DFT results

Crystal & Symmetry & System & Functional & Remark & Result & observed \\
\hline
orthorhombic PtTe5 & Cmmm, #65 & 4.5 GPa & optPBE-vdW & - & average DOS within approximately ±0.2 eV of the Fermi level 0.369 states/eV per atom & - \\
trigonal TeAsI & P3m1, #156 & - & DD-RSH-CAM & - & calculated VBM–CBM gap 1.34 eV & - \\
Y4Ti4Si3Ge & I4mm & - & HSE03 & - & average DOS within approximately ±0.4 eV of the Fermi level 0.775 states/eV per atom & - \\
2H-silicon carbide & - & under biaxial strain of +1.5% in the (11-20) plane & TASK & - & calculated VBM–CBM gap 2.93 eV & unstrained SiC (2H, P63mc): band gap = 3.2 eV \\
tetragonal manganese gallium nitride & P4/mmm, #123 & - & PBEsol+DMFT & not the ground state & max. long-lived d moment (PM state) 1.344 μB; instantaneous d-shell moment (maximum over sites) 2.355 μB; quasiparticle mass renormalization 3.268 & - \\
CsNaCdO2 & C2/m & - & HISS & - & calculated VBM–CBM gap 3.18 eV & - \\
MgInAlTe4 & I-4 & - & HSE06 hybrid DFT & - & calculated VBM–CBM gap 2.36 eV & - \\
trigonal In4N2PSb & P3m1, #156 & under biaxial strain of -1% in the (0001) plane & GAM & - & V/N 23.3 Å³ per atom & - \\